{"compound": "ZrHf2Nb", "space_group": "Pmm2", "method": "PET-OMAD-S (machine-learned potential)", "volume [Å3/atom]": 20.9}
{"compound": "ordered WTaSe0.5Te3.5", "space_group": "Pm, no. 6", "method": "rev-vdW-DF2", "formation energy [eV atom⁻¹]": -0.24}
{"compound": "ordered PbSe0.25Te0.75", "space_group": "R-3m, no. 166", "system": "uniaxial strain ∥ [11-20]: +3%", "method": "PET-MAD-S 1.6 (machine-learned potential)", "volume [Å3/atom]": 34.0}
{"compound": "ordered In0.2Ga0.4Al0.4P", "space_group": "R3m, no. 160", "method": "RPBE", "calculated minimum direct energy gap [eV]": 1.361}
{"compound": "NbSiC2", "space_group": "P63mc", "method": "DFT (PBEsol)", "formation energy [eV atom⁻¹]": 0.13}
{"compound": "PdAu4Cu3Sn4", "space_group": "C2/m, no. 12", "system": "uniaxial strain ∥ [001]: -3.6%", "method": "SevenNet-0 (machine-learned potential)", "E_strained − E_unstrained [meV atom⁻¹]": 3.631, "axial stress under uniaxial loading (tensile positive) [GPa]": -1.732}
{"compound": "Ag3Cl2Br", "space_group": "Immm, no. 71", "method": "revPBE", "conduction-band effective mass [m_0]": 0.26}
{"compound": "K3LiO2", "space_group": "Pn-3m", "method": "DFT (PBEsol)", "conduction-band effective mass [m_0]": 0.42}
{"compound": "NiW", "space_group": "P4/mmm, no. 123", "method": "DFT (PBEsol)", "remark": "without LO-TO splitting", "ω_max(Γ) [1/cm]": 225}
{"compound": "ordered Ba0.75Sr0.25O", "space_group": "Pm-3m, no. 221", "system": "[110], [001] shear strain component = +2.25%", "method": "DFT (PBE)", "calculated minimum direct energy gap [eV]": 2.184}
{"compound": "C16 Zr2Ni", "space_group": "I4/mcm", "method": "TPSS", "density of states N(E) averaged over approximately EF ± 0.2 eV [states/eV per atom]": 1.078}
{"compound": "NaBiO2", "space_group": "R-3m, no. 166", "method": "DFT (PBEsol)", "formation energy [eV atom⁻¹]": -1.32}
{"compound": "NbCu", "space_group": "P63/mmc, no. 194", "method": "DFT (PBE)", "volume [Å3/atom]": 16.6}
{"compound": "Cd2ZnN2", "space_group": "I4/mmm, no. 139", "system": "uniaxial strain ∥ [110]: -1.5%", "method": "DFT (PBEsol)", "calculated energy band gap [eV]": 0.00}
{"compound": "ordered W0.5Mo0.5Te2", "space_group": "Pm, no. 6", "system": "+1% isotropic strain within the (001) plane", "method": "DFT (PBE)", "calculated energy band gap [eV]": 0.00}
{"compound": "GeSi6", "space_group": "R3m, no. 160", "system": "+2% isotropic strain within the (0001) plane", "method": "DFT-LDA", "harmonic mean of the directional hole effective masses [m_0]": 0.199, "E_strained − E_unstrained [meV atom⁻¹]": 10.59, "average of the two in-plane principal stresses (tension taken as positive) [GPa]": 4.060}
{"compound": "AuAlSe2", "system": "ultrathin sheet", "method": "PBE0@PBE", "calculated energy band gap [eV]": 2.00}
{"compound": "Hf2N2O", "space_group": "P-1, no. 2", "method": "MS2", "remark": "doubtful: it includes the strain energy of another functional's geometry", "E − E(P2/c ordering) [meV atom⁻¹]": 8.862}
{"compound": "VS2", "space_group": "Pnnm, no. 58", "method": "MACE-MPA-0 (machine-learned potential)", "formation energy [eV atom⁻¹]": -0.75}
{"compound": "Bi3TaO7", "space_group": "P-1, no. 2", "method": "DFT (PBE)", "harmonic mean of the directional hole effective masses [m_0]": 0.982}
{"compound": "Al3AsP2", "space_group": "P3m1, no. 156", "method": "r2SCAN meta-GGA", "formation energy [eV atom⁻¹]": -0.70}
{"compound": "PbCdSnTe4", "space_group": "R3m", "system": "-4.5% uniaxial strain along [0001]", "method": "rev-vdW-DF2", "calculated energy band gap [eV]": 0.00}
{"compound": "WCrSi4", "space_group": "Cmmm, no. 65", "system": "-0.8% isotropic strain within the (001) plane", "method": "DFT-LDA", "maximum distance from Si to its first-shell neighbors [Å]": 2.566, "out-of-plane strain ε⊥ for the (001) orientation [%]": 0.293}
{"compound": "ZnRh2O4", "space_group": "Fd-3m", "system": "+1% biaxial strain in the (001) plane", "method": "DFT (PBE)", "remark": "doubtful: the k-points may have missed a band edge, or a crossing of bands", "calculated energy band gap [eV]": 0.84, "expt.": "unstrained ZnRh2O4 (normal spinel, Fd-3m): band gap = 2.1 eV (approximate; ligand-field gap)"}
{"compound": "Ba2BiTaO6", "space_group": "R-3", "system": "-1% biaxial strain in the (0001) plane", "method": "revTPSS", "volume [Å3/atom]": 15.8}
{"compound": "InAl2Sb3", "space_group": "P3m1, no. 156", "system": "uniaxial strain ∥ [0001]: -0.5%", "method": "SevenNet-l3i5 (machine-learned potential)", "remark": "without LO-TO splitting", "ω_max(Γ) [1/cm]": 271}
{"compound": "Nb2CN", "space_group": "R-3m, no. 166", "system": "-1% isotropic strain within the (10-10) plane", "method": "SevenNet-0 (machine-learned potential)", "E_strained − E_unstrained [meV atom⁻¹]": 2.774, "average of the two in-plane principal stresses (tension taken as positive) [GPa]": -3.970}
{"compound": "Mn2As", "space_group": "P-62m, no. 189", "method": "LAK", "calculated energy band gap [eV]": 0.00}
{"compound": "WPCl", "system": "ultrathin sheet, +4% in-plane biaxial strain", "method": "DFT (PBE)", "frequency of the lowest Γ-point optical mode (negative values denote imaginary frequencies) [1/cm]": 173.8}
{"compound": "Sc4YN5", "space_group": "I4/mmm, no. 139", "method": "PET-MAD-S 1.6+D3(BJ) (machine-learned potential)", "VRH shear modulus G [GPa]": 158.3, "aggregate Young's modulus Y (VRH) [GPa]": 369.4, "elastic stiffness constant C11 [GPa]": 392.8, "elastic stiffness constant C12 [GPa]": 85.28, "elastic stiffness constant C13 [GPa]": 76.32, "elastic stiffness constant C33 [GPa]": 401.2}
{"compound": "NbTe2", "system": "ultrathin sheet", "method": "DFT (PBE)", "density of states N(E) averaged over approximately EF ± 0.2 eV [states/eV per atom]": 1.047, "average two-dimensional elastic modulus E2D [N/m]": 54.42}
{"compound": "Ge3C", "space_group": "P3m1, no. 156", "method": "PET-OMAD-S (machine-learned potential)", "bulk modulus B0 [GPa]": 96}